Calculated properties

HSE06-D3(BJ)//r2SCAN+rVV10 predicts that the reaction GaH* + F* + H2(g) → GaH2* + HF(g) at a top Ga atom (originally bonded to 5 F) on GaF<sub>3</sub>(01-12), fivefold site (2.01 nm² supercell) (remark: not checked against measurements; a state may be metastable) has a reaction energy of the ligand's uptake of 1.21 eV.
HSE06-D3(BJ)//r2SCAN+rVV10 gives the reaction Hf* + F* + Sn(acac)2(g) → Hf(acac)* + SnF(acac)(g) at a top Hf atom (originally bonded to 6 F; already out on the surface, 6.3 Å from its lattice site) on fluorinated m-HfO<sub>2</sub>(-111) with 18.3 F/nm² (reconstructed surface, 1.31 nm² cell) (remark: not checked against measurements; the surface has many rebuilt forms, and lower ones may exist; the surface is metastable, as it has a lower form) a reaction energy of the ligand's uptake of -1.30 eV.
rev-vdW-DF2//r2SCAN+rVV10 predicts that the reaction Al(SCH3)2* + F* + CH3SH(g) → Al(SCH3)3* + HF(g) at a top Al atom (originally bonded to 3 O and 3 F) on fluorinated α-Al2O3(0001), with 15.3 F per nm² (1.37 nm² cell) (remark: not checked against measurements; a state may be metastable) has a reaction energy of the ligand's uptake of 1.64 eV.
RPBE//r2SCAN+rVV10 gives the reaction Co* + Cl* + HI(g) → CoI* + HCl(g) at the added Co atom (originally bonded to 4 Cl) on CoCl<sub>2</sub> (10-14) with one CoCl<sub>2</sub> unit added (1.49 nm² supercell) (remark: not checked against measurements; its electronic state is in doubt) a reaction energy of the ligand's uptake of -0.24 eV.